DFT results

Q: What does r2SCAN+rVV10 give for a surface Rh atom (bonded to 9 Rh, and to Ta of the adsorbate; 0.1 Å above the adsorbate-free surface's top heavy atom) beside intact adsorbed Ta(NMe2)5 on clean Rh(111) surface (coverage 1.01 per nm²) (remark: at best metastable, as a reacted form is lower)?
A: The shortest Rh-Rh bond distance is 2.66 Å, the longest Rh–Rh bond length is 2.76 Å and the r(Rh_surf–Ta_ads) is 2.69 Å.